Calculated properties

Formula; Symmetry; System; Theory; Surface energy [J/m2]
Ge2 Ir2 U1; P4/nmm, no. 129; (100) face; r²SCAN; 1.44
Al3 Sc4 Zn1; R-3m, no. 166; (01-15) face; r²SCAN; 1.54
Cr1 Fe1 O6 Te1; P-421m, no. 113; (110) face; r²SCAN; 1.06
Cd1 Mg2 Se5 Zn2; Imm2, no. 44; (152) face; r2SCAN+rVV10; 0.56